Simulation summary

Within r2SCAN+U, Y4CoCr3O12 [P-1] is found to have a pressure derivative of the band gap of 4.4 meV/GPa, a computed band gap volume deformation potential of -0.90 eV, a computed aV (lowest direct gap) of -1.23 eV, a slope of ln(magnetic moment) vs. ln(volume) of 0.54 and a bulk modulus of 205 GPa.

Within DFT-r2SCAN, Co₃MnSe₄ [P4̄3m, #215] is found to have a pressure derivative of the band gap of -55.7 meV/GPa, a computed band gap volume deformation potential of 1.79 eV, a computed aV (lowest direct gap) of 2.89 eV, a slope of ln(magnetic moment) vs. ln(volume) of 0.41 and a bulk modulus of 32.2 GPa.